## Ag2AuCd in Fm-3m, no. 225
PET-OMAD-S (machine-learned potential) results
lowest optical phonon frequency at Γ (imaginary shown as negative): 98.20 cm⁻¹

## ordered In0.75Al0.25Sb0.75As0.25 in Pm, no. 6, +1.2% uniaxial strain along [010]
PBE+D3(BJ) results
strain energy: 0.820 meV/atom
longitudinal stress in uniaxial tension (+) or compression (−): 0.691 GPa